{"formula": "regular O atom (as a self-trapping site) near the interface of SiO2 on the polar faces of 4H-SiC (model 3)", "case": "1.0 Å into the amorphous SiO2 from interface 1, the Si face, (0001), of 4H-SiC against SiO2, at a site bonded to 2 Si", "xc": "TASK", "remark": "one site in one model; shallow levels aren't counted", "most stable charge state from the VBM to the CBM of 4H-SiC [e]": 0.00}